Relaxed structures from a DFT study of interstitial H in amorphous In-Ta oxide (In:Ta = 5:1)

They can include metastable forms and reference structures, such as a clean host or a free molecule. Learned potentials proposed many of the starting structures, and made any amorphous part.

A periodic cell (HIn50O100Ta10, charge +1), relaxed in r2SCAN:
161
Lattice="12.8023 0 0 0 12.8023 0 0 0 12.8023" pbc="T T T"
O 5.749 1.495 0.108
O 6.231 6.743 0.089
O 4.895 9.61 0.118
O 2.12 3.169 0.217
In 10.648 5.847 0.202
O 11.481 0.966 0.25
In 7.799 2.019 0.321
O 12.095 4.161 0.26
O 2.96 0.626 0.427
In 0.773 1.431 0.403
Ta 4.084 2.188 0.403
O 8.598 5.72 0.637
In 2.658 5.409 0.702
O 9.638 3.034 0.992
O 2.72 10.536 1.029
O 8.946 0.264 1.133
O 2.974 7.594 1.111
O 0.397 6.167 1.168
O 6.368 11.532 1.247
In 7.653 7.686 1.334
In 5.968 5.104 1.352
O 0.073 10.744 1.508
O 9.601 8.225 1.828
O 7.027 3.331 1.874
In 0.974 8.039 1.929
In 10.841 10.021 1.972
In 10.534 1.492 2.086
In 4.818 10.483 2.22
O 0.936 0.413 2.342
O 4.358 2.467 2.27
Ta 12.728 4.624 2.348
O 10.8 5.461 2.29
O 12.411 2.732 2.444
O 4.229 5.575 2.404
Ta 1.741 11.483 2.394
In 8.857 4.397 2.454
O 1.794 4.537 2.548
O 6.2 8.691 2.503
In 7.952 11.906 2.639
O 7.325 5.824 3.02
O 12.081 8.579 3.011
O 3.473 11.878 3.241
O 9.565 10.839 3.35
O 7.87 1.041 3.456
In 6.149 2.14 3.453
In 10.479 7.269 3.451
In 3.52 3.926 3.663
In 3.745 7.205 3.655
O 1.71 7.47 3.842
O 1.39 10.282 3.771
O 4.167 9.303 3.925
O 10.666 0.804 4.003
O 6.555 10.929 4.014
In 0.533 1.558 4.121
O 9.624 3.23 4.062
O 12.496 5.182 4.149
O 2.476 2.358 4.426
Ta 6.42 8.942 4.396
O 5.504 3.756 4.572
O 8.082 8.226 4.622
In 6.552 5.51 4.992
O 5.42 7.296 5.042
Ta 9.102 1.384 5.06
O 3.293 5.473 5.101
O 9.97 6.08 5.065
In 0.018 9.138 5.111
O 5.589 1.039 5.242
O 10.61 8.58 5.223
In 3.038 10.628 5.179
In 1.27 5.879 5.337
O 11.89 11.008 5.332
O 1.49 0.042 5.354
In 10.95 4.195 5.384
In 3.449 0.928 5.511
O 12.532 2.789 5.504
In 9.864 10.748 5.524
O 8.472 12.399 5.649
O 7.835 2.572 5.867
In 6.29 11.868 6.005
O 5.87 9.661 6.136
O 0.259 7.395 6.214
Ta 9.315 7.543 6.311
O 4.136 11.925 6.351
O 7.785 6.355 6.462
O 10.223 1.635 6.625
O 1.542 10.085 6.575
In 6.003 2.66 6.734
In 0.224 11.98 6.745
O 8.848 9.38 6.935
O 5.729 4.756 7.043
O 3.873 2.455 7.051
O 1.522 4.734 7.136
In 3.596 4.725 7.182
In 4.93 8.261 7.317
O 11.54 4.475 7.375
In 0.344 3.025 7.464
O 10.627 11.79 7.703
O 3.678 6.756 7.82
O 12.487 0.978 7.881
O 10.114 6.859 7.851
O 11.768 9.23 7.933
In 12.304 7.145 8.05
O 6.626 11.466 8.084
In 7.024 5.815 8.331
Ta 10.366 0.905 8.362
O 3.877 9.632 8.494
O 6.58 7.902 8.572
O 8.554 0.868 8.682
In 1.85 9.826 8.748
In 7.725 9.756 8.666
O 0.442 11.395 8.84
In 3.755 1.716 9.007
O 5.872 2.475 8.998
O 1.667 2.289 9.081
O 8.396 4.426 9.125
In 10.487 4.784 9.123
Ta 11.258 10.528 9.111
In 4.952 11.22 9.251
O 10.767 2.504 9.407
O 1.288 7.874 9.366
O 3.283 12.554 9.432
O 3.445 4.503 9.512
In 2.909 6.545 9.739
In 7.876 2.415 9.82
O 12.118 6.026 9.753
O 9.525 9.956 9.797
In 0.376 0.621 9.875
O 11.093 12.517 10.128
O 6.106 5.728 10.229
O 6.374 9.79 10.435
O 12.163 9.631 10.57
In 5.171 3.924 10.699
In 1.884 3.552 10.839
O 8.334 7.355 10.845
In 6.191 7.75 10.967
O 3.768 2.294 11.075
O 3.959 7.72 11.148
O 2.568 10.155 11.059
In 0.141 7.388 11.16
O 0.162 2.313 11.257
O 10.115 4.667 11.26
O 5.131 11.86 11.319
O 9.076 1.63 11.439
In 8.06 5.35 11.384
O 7.096 3.473 11.547
O 1.764 5.673 11.469
O 7.974 11.867 11.564
In 3.085 12.171 11.557
In 9.569 8.896 11.66
O 0.956 12.454 11.713
In 10.883 2.73 11.764
In 9.919 12.508 12.033
O 11.16 7.635 12.21
In 0.075 10.586 12.232
Ta 6.6 10.886 12.19
Ta 3.214 8.921 12.436
H 0.017 4.52 12.529
O 1.084 8.68 12.617
O 7.748 9.353 12.721
O 10.626 10.57 12.701
O 4.487 4.236 12.796

A periodic cell (HIn50O100Ta10, charge +1), relaxed in HSE06:
161
Lattice="12.8023 0 0 0 12.8023 0 0 0 12.8023" pbc="T T T"
O 5.759 1.513 0.093
O 6.263 6.72 0.107
O 4.872 9.6 0.14
O 2.127 3.132 0.195
In 10.686 5.838 0.214
O 11.487 0.971 0.252
In 7.8 2.031 0.328
O 12.1 4.127 0.28
O 2.996 0.613 0.384
In 0.787 1.407 0.374
Ta 4.094 2.187 0.386
O 8.643 5.725 0.628
In 2.671 5.39 0.672
O 9.634 3.025 1.008
O 8.936 0.275 1.143
O 2.939 7.543 1.06
O 2.68 10.473 1.061
O 0.323 6.163 1.173
O 6.384 11.493 1.255
In 5.968 5.094 1.36
In 7.673 7.663 1.357
O 0.049 10.788 1.51
O 7.027 3.335 1.877
In 0.97 7.998 1.915
O 9.61 8.216 1.857
In 10.83 10.015 1.968
In 10.539 1.487 2.076
In 4.822 10.463 2.214
O 0.982 0.429 2.329
O 4.364 2.474 2.252
O 10.803 5.44 2.305
Ta 12.726 4.614 2.352
O 4.235 5.578 2.399
Ta 1.729 11.472 2.395
O 12.402 2.73 2.48
In 8.862 4.39 2.452
O 1.798 4.538 2.491
O 6.224 8.687 2.509
In 7.946 11.914 2.651
O 7.343 5.813 3.008
O 12.1 8.594 2.999
O 3.473 11.84 3.211
O 9.556 10.836 3.336
In 10.527 7.261 3.442
O 7.816 1.033 3.472
In 6.126 2.152 3.463
In 3.523 3.945 3.644
In 3.743 7.182 3.663
O 1.72 7.459 3.814
O 1.362 10.324 3.801
O 4.157 9.28 3.899
O 10.573 0.797 3.976
O 6.55 10.916 4.028
In 0.602 1.599 4.106
O 9.592 3.248 4.096
O 12.527 5.162 4.154
O 2.524 2.367 4.418
Ta 6.394 8.93 4.398
O 5.503 3.781 4.556
O 8.049 8.225 4.66
In 6.567 5.512 4.978
O 5.423 7.268 5.001
Ta 9.066 1.383 5.06
O 3.271 5.472 5.093
O 10.015 6.095 5.058
In 12.801 9.174 5.117
O 10.604 8.591 5.199
In 3.054 10.609 5.158
O 5.575 1.057 5.265
In 1.266 5.905 5.346
O 1.483 0.106 5.388
In 10.958 4.183 5.377
O 11.863 11.02 5.384
In 3.452 0.943 5.544
O 12.524 2.761 5.498
In 9.838 10.746 5.504
O 8.452 12.388 5.645
O 7.807 2.562 5.879
In 6.274 11.861 5.996
O 5.785 9.641 6.116
O 0.27 7.43 6.214
Ta 9.312 7.54 6.278
O 4.131 11.92 6.303
O 7.818 6.303 6.447
O 10.192 1.612 6.625
O 1.554 10.108 6.562
In 5.993 2.679 6.747
In 0.228 12.006 6.746
O 8.858 9.377 6.924
O 5.717 4.768 7.047
O 3.874 2.465 7.071
O 1.527 4.718 7.108
In 3.593 4.751 7.185
In 0.347 3.021 7.447
O 11.525 4.432 7.371
In 4.918 8.284 7.374
O 10.607 11.806 7.744
O 3.664 6.776 7.833
O 10.122 6.881 7.817
O 12.468 0.991 7.895
In 12.276 7.2 8.035
O 11.786 9.268 7.956
O 6.62 11.41 8.063
In 7.036 5.813 8.32
Ta 10.35 0.913 8.362
O 6.605 7.897 8.536
O 3.863 9.659 8.523
O 8.548 0.885 8.71
In 7.747 9.732 8.662
In 1.836 9.833 8.717
O 0.452 11.416 8.83
In 3.766 1.741 9.018
O 5.883 2.504 9.003
O 1.669 2.288 9.083
O 8.418 4.45 9.139
In 10.509 4.779 9.123
Ta 11.258 10.558 9.13
In 4.985 11.209 9.273
O 10.755 2.499 9.42
O 1.294 7.895 9.372
O 3.358 12.577 9.437
O 3.445 4.527 9.517
O 12.105 6.074 9.718
In 7.885 2.441 9.829
In 2.9 6.556 9.755
O 9.537 9.943 9.797
In 0.35 0.639 9.88
O 6.122 5.739 10.217
O 11.093 12.517 10.152
O 6.394 9.755 10.444
O 12.172 9.663 10.583
In 5.185 3.95 10.695
In 1.891 3.547 10.834
O 8.332 7.35 10.844
In 6.203 7.729 10.998
O 3.791 2.328 11.066
In 0.113 7.432 11.132
O 2.564 10.162 11.087
O 3.958 7.726 11.152
O 0.16 2.316 11.252
O 10.153 4.663 11.263
O 5.144 11.816 11.33
In 8.099 5.354 11.386
O 9.07 1.631 11.455
O 7.111 3.498 11.543
O 1.754 5.649 11.47
In 3.099 12.169 11.526
O 7.978 11.83 11.593
In 9.559 8.889 11.658
O 0.966 12.458 11.699
In 10.881 2.72 11.762
In 9.905 12.509 12.054
O 11.138 7.62 12.184
In 0.077 10.6 12.246
Ta 6.607 10.849 12.203
Ta 3.194 8.919 12.441
H 0.023 4.476 12.551
O 1.06 8.68 12.615
O 7.748 9.315 12.728
O 10.614 10.566 12.71
O 4.487 4.24 12.794

A periodic cell (HIn50O100Ta10, charge +1), relaxed in r2SCAN:
161
Lattice="12.8023 0 0 0 12.8023 0 0 0 12.8023" pbc="T T T"
O 4.44 4.254 0.041
O 4.961 9.571 0.025
O 5.757 1.499 0.143
In 10.739 5.844 0.149
O 6.269 6.742 0.093
O 2.122 3.073 0.242
O 11.488 0.914 0.334
In 7.8 2.017 0.315
O 12.087 4.178 0.345
In 0.774 1.379 0.438
Ta 4.067 2.156 0.427
O 2.999 0.549 0.486
O 8.669 5.755 0.602
In 2.59 5.469 0.688
O 9.604 2.992 1.025
O 2.943 7.603 0.973
O 8.928 0.266 1.133
O 2.79 10.455 1.054
O 0.362 6.315 1.168
O 6.363 11.495 1.233
In 7.707 7.682 1.336
In 5.905 5.14 1.384
O 0.184 10.56 1.48
In 0.92 8.268 1.704
O 7.004 3.364 1.869
O 9.625 8.222 1.917
In 10.826 10.003 1.996
In 10.518 1.469 2.136
In 4.795 10.393 2.136
Ta 12.671 4.611 2.168
O 4.35 2.462 2.293
O 10.749 5.43 2.264
O 0.909 0.347 2.364
In 8.835 4.43 2.406
Ta 1.8 11.472 2.416
O 12.389 2.728 2.549
O 1.751 4.562 2.469
O 4.178 5.62 2.462
O 6.227 8.716 2.489
In 7.923 11.906 2.63
O 7.301 5.856 2.99
O 12.113 8.604 3.029
O 3.528 11.832 3.232
O 9.587 10.915 3.354
O 7.886 1.054 3.464
In 6.151 2.176 3.456
In 10.636 7.186 3.452
In 3.456 3.926 3.626
H 1.108 6.782 3.674
O 1.659 7.583 3.652
In 3.681 7.105 3.84
O 1.421 10.316 3.814
O 4.123 9.207 3.887
O 9.577 3.236 4.044
O 12.448 5.401 4.01
O 6.568 10.925 4.04
O 10.778 0.876 4.082
In 0.437 1.595 4.184
O 2.429 2.362 4.397
Ta 6.36 8.945 4.387
O 5.465 3.801 4.556
O 8.006 8.241 4.681
In 6.595 5.502 4.984
O 9.86 6.071 5.018
Ta 9.098 1.404 5.072
O 3.016 5.41 5.14
O 5.395 7.254 5.098
In 0.045 9.072 5.135
O 5.579 1.069 5.24
O 10.634 8.52 5.228
In 3.118 10.57 5.194
In 10.878 4.244 5.322
O 11.915 10.944 5.32
O 1.431 0.111 5.351
In 3.408 0.958 5.505
O 12.74 3.148 5.537
In 9.885 10.767 5.518
In 0.96 5.283 5.624
O 8.495 12.434 5.661
O 7.845 2.555 5.917
In 6.27 11.889 5.99
O 0.369 7.239 6.142
O 5.711 9.689 6.087
Ta 9.283 7.565 6.283
O 4.105 11.968 6.33
O 7.785 6.319 6.477
O 10.306 1.704 6.578
O 1.581 10.037 6.563
In 0.268 11.916 6.72
In 5.995 2.642 6.768
O 8.844 9.423 6.9
O 5.721 4.732 7.044
O 3.853 2.457 7.061
In 3.598 4.695 7.215
O 11.532 4.649 7.289
In 4.936 8.239 7.335
O 1.524 4.639 7.504
O 10.656 11.815 7.646
In 0.158 3.012 7.678
O 12.558 0.913 7.826
O 3.712 6.713 7.834
O 10.093 6.92 7.832
O 11.798 9.239 7.864
In 12.309 7.153 7.976
O 6.629 11.47 8.049
Ta 10.435 0.932 8.309
In 7.013 5.795 8.335
O 3.904 9.654 8.459
O 6.605 7.902 8.55
In 7.735 9.764 8.648
O 8.639 0.953 8.675
In 1.887 9.81 8.765
O 0.461 11.365 8.832
In 3.726 1.779 9.045
O 5.878 2.458 9.007
O 8.408 4.411 9.104
In 10.475 4.829 9.092
Ta 11.27 10.529 9.053
O 1.629 2.259 9.192
O 11.025 2.583 9.165
In 4.963 11.241 9.242
O 1.296 7.859 9.331
O 3.314 12.589 9.426
O 3.477 4.436 9.558
O 12.094 6.058 9.7
In 2.886 6.479 9.715
In 7.871 2.432 9.834
O 9.536 9.974 9.753
In 0.38 0.591 9.89
O 11.113 12.533 10.087
O 6.139 5.716 10.246
O 6.419 9.798 10.415
O 12.116 9.646 10.531
In 5.163 3.933 10.77
O 8.354 7.364 10.82
In 1.798 3.543 10.934
In 6.218 7.753 10.96
O 2.68 10.197 10.98
O 3.785 2.263 11.131
In 0.146 7.347 11.118
O 3.992 7.702 11.056
O 10.125 4.66 11.224
O 0.107 2.254 11.311
O 5.182 11.878 11.303
O 9.172 1.691 11.414
In 8.078 5.361 11.398
O 1.77 5.673 11.438
In 3.131 12.205 11.541
O 7.104 3.47 11.562
In 9.6 8.91 11.616
O 8.008 11.897 11.553
O 0.985 12.433 11.725
In 10.934 2.809 11.942
In 9.946 12.547 12.027
O 11.189 7.676 12.206
In 0.041 10.604 12.188
Ta 6.641 10.888 12.168
Ta 3.265 8.912 12.336
O 1.13 8.733 12.415
O 7.809 9.365 12.715
O 10.655 10.6 12.719

A periodic cell (HIn50O100Ta10, charge +1), relaxed in HSE06:
161
Lattice="12.8023 0 0 0 12.8023 0 0 0 12.8023" pbc="T T T"
O 4.471 4.23 0.04
O 4.929 9.552 0.014
O 5.802 1.49 0.128
O 6.287 6.725 0.134
O 2.151 2.92 0.244
In 10.801 5.881 0.191
In 7.814 2.029 0.318
O 11.488 0.898 0.359
In 0.766 1.331 0.435
Ta 4.094 2.088 0.415
O 12.104 4.16 0.368
O 3.125 0.442 0.471
In 2.727 5.45 0.624
O 8.72 5.765 0.587
O 2.876 7.55 0.921
O 9.614 2.979 1.042
O 8.912 0.277 1.145
O 2.755 10.353 1.102
O 0.105 6.387 1.228
O 6.377 11.444 1.236
In 5.94 5.109 1.387
In 7.74 7.643 1.379
O 0.178 10.582 1.504
In 0.896 8.251 1.684
O 7.027 3.358 1.877
O 9.652 8.198 1.955
In 10.808 9.993 2.004
In 10.519 1.458 2.14
In 4.78 10.358 2.089
Ta 12.68 4.626 2.158
O 4.369 2.454 2.273
O 1.775 4.623 2.329
O 10.728 5.379 2.314
O 0.968 0.348 2.357
In 8.849 4.418 2.414
O 4.213 5.617 2.443
Ta 1.816 11.451 2.439
O 6.265 8.72 2.5
O 12.386 2.741 2.585
In 7.908 11.909 2.638
O 7.325 5.85 2.978
O 12.132 8.649 3.052
O 3.556 11.789 3.203
O 9.566 10.908 3.343
In 10.723 7.168 3.446
O 7.842 1.04 3.484
In 6.139 2.186 3.465
In 3.461 3.942 3.578
O 1.663 7.575 3.607
H 1.091 6.795 3.669
In 3.663 7.075 3.82
O 4.102 9.163 3.787
O 1.431 10.369 3.876
O 12.507 5.398 4.006
O 10.702 0.864 4.066
O 9.539 3.253 4.098
O 6.57 10.913 4.089
In 0.481 1.652 4.173
O 2.456 2.395 4.372
Ta 6.286 8.948 4.381
O 5.466 3.827 4.526
O 7.912 8.246 4.768
In 6.588 5.515 4.965
O 9.931 6.103 5.02
Ta 9.069 1.396 5.077
O 3 5.398 5.113
O 5.368 7.228 5.062
In 0.048 9.116 5.135
O 10.608 8.543 5.209
In 3.216 10.511 5.206
O 5.559 1.099 5.252
In 10.881 4.249 5.323
O 1.406 0.215 5.387
O 11.899 10.953 5.388
In 3.397 0.996 5.522
In 9.865 10.76 5.498
O 12.725 3.159 5.55
In 0.967 5.303 5.641
O 8.485 12.424 5.664
O 7.822 2.518 5.951
O 5.409 9.685 6.003
In 6.242 11.916 5.975
O 0.363 7.269 6.119
Ta 9.26 7.567 6.243
O 4.085 12.009 6.3
O 7.837 6.221 6.443
O 10.291 1.684 6.576
O 1.621 10.058 6.553
In 0.302 11.941 6.717
In 5.986 2.667 6.78
O 8.857 9.434 6.894
O 5.71 4.748 7.048
O 3.856 2.471 7.075
In 3.601 4.712 7.232
O 11.539 4.686 7.291
In 4.888 8.241 7.377
O 1.53 4.613 7.488
In 0.153 3.015 7.68
O 10.643 11.834 7.686
O 12.555 0.921 7.844
O 10.055 6.958 7.809
O 3.661 6.721 7.86
In 12.232 7.148 7.904
O 11.815 9.248 7.912
O 6.616 11.377 7.991
Ta 10.44 0.948 8.303
In 7.036 5.8 8.317
O 6.627 7.898 8.437
O 3.897 9.664 8.512
In 7.76 9.717 8.646
O 8.659 0.978 8.715
In 1.876 9.806 8.726
O 0.473 11.378 8.815
O 5.9 2.476 9.008
In 3.738 1.814 9.055
O 11.051 2.609 9.127
O 8.438 4.442 9.133
In 10.507 4.825 9.112
Ta 11.272 10.564 9.051
O 1.633 2.249 9.224
In 4.994 11.234 9.231
O 1.315 7.875 9.332
O 3.39 12.616 9.42
O 3.513 4.426 9.53
O 12.072 6.143 9.672
In 7.882 2.463 9.842
In 2.847 6.447 9.75
O 9.555 9.971 9.753
In 0.354 0.608 9.905
O 11.123 12.539 10.112
O 6.157 5.732 10.231
O 6.453 9.739 10.42
O 12.142 9.709 10.552
In 5.185 3.955 10.766
O 8.32 7.371 10.8
In 1.81 3.487 10.973
In 0.009 7.582 10.992
In 6.203 7.722 11.024
O 2.663 10.201 11.004
O 3.826 2.276 11.134
O 3.97 7.685 11.072
O 10.182 4.676 11.241
O 0.08 2.248 11.324
O 5.211 11.826 11.278
O 9.183 1.701 11.429
In 8.137 5.373 11.388
O 1.841 5.555 11.471
In 3.157 12.195 11.493
O 7.13 3.502 11.56
In 9.536 8.927 11.609
O 8.026 11.838 11.578
O 1.008 12.449 11.729
In 10.933 2.821 11.982
In 9.934 12.556 12.05
O 11.105 7.701 12.151
In 0.025 10.654 12.232
Ta 6.645 10.847 12.169
Ta 3.221 8.907 12.328
O 1.084 8.746 12.412
O 7.793 9.322 12.744
O 10.648 10.613 12.742

A periodic cell (HIn50O100Ta10, charge -1), relaxed in r2SCAN:
161
Lattice="12.8023 0 0 0 12.8023 0 0 0 12.8023" pbc="T T T"
O 4.479 4.185 0.041
O 0.893 8.935 0.04
O 4.84 9.532 0.004
O 5.791 1.464 0.114
In 10.875 5.832 0.14
O 6.371 6.607 0.066
O 11.45 0.901 0.305
In 7.789 2.022 0.333
O 2.158 2.927 0.253
Ta 4.08 2.065 0.432
O 12.061 4.068 0.375
O 3.133 0.42 0.471
In 0.701 1.42 0.458
In 2.663 5.389 0.644
O 8.797 5.795 0.646
O 9.596 2.99 1.027
O 2.896 7.54 0.996
O 2.713 10.482 1.019
O 8.908 0.253 1.142
O 0.304 6.214 1.128
O 6.328 11.45 1.231
In 5.936 5.064 1.388
In 7.705 7.635 1.369
O 12.774 11.047 1.605
O 7.042 3.347 1.902
In 0.964 8.013 1.946
O 9.599 8.316 1.89
In 10.84 10.096 2.021
In 10.503 1.467 2.127
In 4.744 10.356 2.093
Ta 12.689 4.556 2.201
O 4.362 2.414 2.295
O 10.821 5.482 2.326
O 1.141 0.512 2.372
In 8.902 4.435 2.424
O 1.79 4.514 2.401
O 4.215 5.614 2.405
Ta 1.779 11.513 2.36
O 12.398 2.641 2.497
O 6.209 8.661 2.484
In 7.895 11.898 2.619
O 7.35 5.843 3.001
O 12.096 8.651 3.022
O 3.519 11.829 3.244
In 10.533 7.29 3.434
O 9.536 10.899 3.374
O 7.843 1.024 3.468
In 6.159 2.171 3.49
In 3.494 3.943 3.606
In 3.739 7.173 3.727
O 1.406 10.31 3.739
O 1.707 7.467 3.839
O 4.17 9.266 3.885
O 10.606 0.776 4.04
O 9.639 3.236 4.049
O 6.588 10.916 4.041
In 0.585 1.612 4.136
O 12.547 5.06 4.094
Ta 6.4 8.949 4.381
O 2.488 2.431 4.501
O 5.467 3.81 4.521
O 8.051 8.223 4.645
In 6.582 5.498 4.993
Ta 9.077 1.404 5.067
O 3.262 5.466 5.094
O 10.03 6.115 5.066
O 5.431 7.279 5.062
In 0.029 9.17 5.095
In 3.074 10.638 5.135
O 10.59 8.626 5.203
O 5.596 1.064 5.277
In 1.23 5.841 5.306
O 11.888 11.036 5.332
O 1.51 0.084 5.364
In 10.988 4.212 5.353
In 3.463 0.959 5.544
In 9.854 10.784 5.526
O 12.49 2.735 5.562
O 8.451 12.434 5.691
O 7.793 2.655 5.791
In 6.288 11.871 5.994
O 0.182 7.37 6.13
O 5.795 9.662 6.108
Ta 9.322 7.558 6.293
O 4.137 11.935 6.346
O 7.83 6.318 6.45
O 1.554 10.092 6.517
O 10.159 1.673 6.649
In 0.229 12.016 6.726
In 6.028 2.662 6.795
O 8.852 9.406 6.923
O 5.747 4.761 7.026
O 3.889 2.459 7.07
O 1.517 4.731 7.127
In 3.602 4.734 7.194
In 4.925 8.248 7.331
O 11.558 4.545 7.379
In 0.323 3.047 7.502
O 10.624 11.806 7.701
O 3.67 6.754 7.843
O 10.113 6.899 7.845
O 12.47 0.989 7.88
O 11.78 9.23 7.944
In 12.325 7.104 8.007
O 6.648 11.465 8.051
In 7.05 5.808 8.334
Ta 10.357 0.938 8.379
O 6.609 7.894 8.519
O 3.878 9.67 8.451
O 8.553 0.87 8.742
In 7.742 9.748 8.656
In 1.845 9.814 8.685
O 0.454 11.414 8.798
In 3.764 1.776 9.037
O 5.911 2.463 9.008
O 1.649 2.276 9.11
O 8.432 4.412 9.068
Ta 11.262 10.546 9.088
In 10.506 4.83 9.152
O 1.277 7.851 9.163
In 4.96 11.249 9.194
O 10.78 2.531 9.368
O 3.529 4.437 9.425
O 3.299 12.588 9.41
In 7.909 2.47 9.845
O 12.108 6.124 9.8
In 2.906 6.511 9.787
O 9.547 9.963 9.798
In 0.357 0.612 9.878
O 11.092 12.52 10.138
O 6.15 5.714 10.229
O 6.416 9.799 10.376
O 12.214 9.732 10.581
In 5.16 3.954 10.752
O 8.332 7.364 10.783
In 1.841 3.442 10.916
In 6.204 7.758 10.973
O 2.478 10.137 10.983
O 3.796 2.267 11.106
In 0.13 7.672 11.091
O 4.1 7.735 11.054
O 0.099 2.255 11.268
O 10.106 4.671 11.254
O 5.128 11.829 11.268
O 1.972 5.423 11.445
H 1.975 7.631 11.437
O 9.109 1.66 11.454
In 8.065 5.403 11.485
In 3.08 12.119 11.514
O 7.114 3.501 11.574
O 7.949 11.833 11.601
In 9.531 8.893 11.663
O 0.978 12.498 11.742
In 10.9 2.784 11.879
In 9.877 12.528 12.031
O 11.143 7.686 12.161
Ta 6.555 10.831 12.163
Ta 3.062 8.86 12.334
In 12.757 10.736 12.32
O 7.699 9.28 12.699
O 10.576 10.592 12.723

A periodic cell (HIn50O100Ta10, charge -1), relaxed in HSE06:
161
Lattice="12.8023 0 0 0 12.8023 0 0 0 12.8023" pbc="T T T"
O 4.498 4.184 0.035
O 0.886 8.934 0.034
O 4.821 9.518 0.012
O 5.812 1.477 0.091
O 6.38 6.606 0.092
O 2.168 2.855 0.239
In 10.88 5.845 0.16
O 11.443 0.9 0.315
In 7.794 2.035 0.333
O 3.211 0.383 0.447
Ta 4.098 2.047 0.415
O 12.056 4.068 0.387
In 0.686 1.404 0.46
In 2.736 5.388 0.623
O 8.809 5.788 0.632
O 9.597 2.983 1.04
O 2.866 7.51 0.969
O 2.696 10.431 1.057
O 8.892 0.264 1.153
O 0.198 6.242 1.16
O 6.339 11.416 1.237
In 5.958 5.051 1.388
In 7.724 7.618 1.386
O 12.774 11.031 1.616
O 7.05 3.343 1.905
In 0.956 8.001 1.933
O 9.618 8.286 1.913
In 10.831 10.076 2.02
In 10.502 1.463 2.123
In 4.739 10.342 2.076
Ta 12.691 4.559 2.19
O 4.379 2.419 2.271
O 1.798 4.534 2.33
O 1.154 0.494 2.359
In 8.906 4.423 2.429
O 10.804 5.447 2.351
O 4.234 5.609 2.389
Ta 1.774 11.493 2.377
O 12.409 2.638 2.498
O 6.239 8.669 2.487
In 7.887 11.901 2.63
O 7.369 5.832 2.993
O 12.11 8.66 3.031
O 3.517 11.798 3.232
In 10.583 7.269 3.433
O 9.527 10.889 3.356
O 7.802 1.013 3.487
In 6.143 2.174 3.495
In 3.498 3.951 3.579
In 3.736 7.15 3.715
O 1.719 7.452 3.807
O 4.16 9.242 3.841
O 1.391 10.341 3.783
O 10.547 0.776 4.019
In 0.622 1.641 4.12
O 9.61 3.246 4.087
O 12.575 5.048 4.087
O 6.588 10.906 4.062
Ta 6.369 8.939 4.378
O 2.525 2.423 4.457
O 5.473 3.829 4.495
O 8.012 8.228 4.692
In 6.587 5.503 4.979
O 5.429 7.253 5.008
Ta 9.051 1.399 5.072
O 3.244 5.456 5.074
O 10.069 6.125 5.069
In 0.014 9.203 5.107
In 3.109 10.604 5.126
O 10.579 8.629 5.188
O 5.578 1.079 5.292
In 11 4.203 5.342
In 1.227 5.861 5.304
O 1.488 0.15 5.399
O 11.861 11.041 5.388
In 9.828 10.772 5.506
In 3.455 0.97 5.56
O 12.495 2.725 5.55
O 8.442 12.42 5.688
O 7.772 2.622 5.819
In 6.27 11.87 5.984
O 0.204 7.402 6.129
O 5.669 9.647 6.071
Ta 9.316 7.552 6.269
O 4.127 11.941 6.305
O 7.858 6.267 6.435
O 1.571 10.114 6.511
O 10.144 1.649 6.648
In 0.229 12.043 6.733
In 6.01 2.675 6.802
O 8.861 9.403 6.921
O 5.734 4.769 7.02
O 3.881 2.465 7.079
O 1.522 4.715 7.095
In 3.597 4.757 7.194
O 11.545 4.506 7.372
In 4.905 8.275 7.384
In 0.325 3.046 7.486
O 10.614 11.827 7.742
O 3.656 6.773 7.85
O 10.121 6.922 7.819
O 12.458 1.006 7.902
In 12.307 7.164 7.995
O 11.793 9.267 7.966
O 6.637 11.403 8.025
In 7.05 5.807 8.319
Ta 10.344 0.951 8.382
O 6.627 7.891 8.468
O 3.868 9.698 8.488
In 7.76 9.719 8.659
In 1.835 9.827 8.66
O 8.547 0.889 8.762
O 0.464 11.437 8.794
In 3.764 1.807 9.044
O 5.919 2.489 9.005
O 1.645 2.282 9.13
O 8.447 4.448 9.094
In 10.528 4.832 9.146
Ta 11.262 10.578 9.105
O 1.277 7.878 9.159
In 4.989 11.248 9.213
O 10.76 2.536 9.373
O 3.541 4.462 9.415
O 3.367 12.616 9.42
In 7.919 2.496 9.846
O 12.108 6.161 9.762
In 2.889 6.514 9.794
O 9.557 9.957 9.799
In 0.329 0.632 9.896
O 6.16 5.729 10.219
O 11.09 12.526 10.162
O 6.442 9.76 10.39
O 12.221 9.77 10.595
In 5.172 3.977 10.744
O 8.317 7.37 10.793
In 1.842 3.421 10.939
In 6.196 7.736 11.015
O 2.482 10.145 11.007
O 3.818 2.299 11.1
In 0.103 7.715 11.061
O 4.088 7.725 11.063
O 0.082 2.26 11.279
O 10.142 4.683 11.252
O 5.144 11.785 11.272
H 1.942 7.609 11.431
O 9.109 1.667 11.467
O 2 5.389 11.459
In 8.102 5.406 11.463
In 3.094 12.119 11.491
O 7.129 3.525 11.563
O 7.957 11.802 11.622
In 9.521 8.895 11.657
O 0.989 12.505 11.747
In 10.892 2.794 11.891
O 11.122 7.678 12.123
In 9.865 12.533 12.053
Ta 6.567 10.801 12.172
Ta 3.044 8.855 12.333
In 12.762 10.746 12.339
O 7.711 9.261 12.717
O 10.578 10.595 12.736
